DFT results

Mn3RuSi (P4/nmm) / r2SCAN / volume increase of the N-filled structure relative to the unfilled host: 2.0 % / mean binding energy of nitrogen atoms in the host's interstices: 1.53 eV / energy above the convex hull of competing phases when fully loaded with nitrogen: 24 meV per atom / magnitude of the volume change per added N atom: 2.7 Å³